Compound & Case & Theory & Remark & Result \\
\hline
gaseous HfCl3(OAc) & name: (acetato)trichlorohafnium & PBE0-D3(BJ)//ωB97X-D3(BJ) & not checked against measurements & vertical ionization energy 10.90 eV; adiabatic ionization energy 10.14 eV; vertical electron affinity 0.49 eV; adiabatic electron affinity 0.81 eV; anion vertical detachment energy 2.32 eV \\
isolated system of one neutral magnesium atom and one neutral silver atom & lowest electronic state found, relative to the separated-atom limit & scalar-relativistic LDA & not checked against measurements & interaction energy (1.8 Å apart) 1.776 eV; interaction energy (2 Å apart) -0.127 eV; interaction energy (2.2 Å apart) -0.948 eV; interaction energy (2.4 Å apart) -1.228 eV \\
bare C54-phase TiSi$_{2}$(001) & surface Si atom (bonded to 3 Si and 4 Ti, and to Al of the adsorbate; 0.6 Å below the adsorbate-free surface's top heavy atom) beside intact adsorbed AlMe3, surface coverage 0.64 nm⁻² & r²SCAN on r²SCAN+rVV10 geometries & the thin slab distorts; the surface is metastable, as it has a lower form; a bond of the surface opens & Bader charge of Si (ground state) -0.97 e; Bader charge of Si (with the core hole, counting its charge) -1.88 e \\
Sc-substituted AlN in the layered hexagonal phase, kept flat, with Sc at 16.7% cation-site occupancy & in-plane cell vectors of the wurtzite phase's (0001) plane scaled by -1% biaxial strain, one special quasi-random Al$_{40}$Sc$_{8}$N$_{48}$ cell & HSE06 on r²SCAN+rVV10 geometries & this method missed its lab check & computed band gap (counting any defect levels) 3.22 eV \\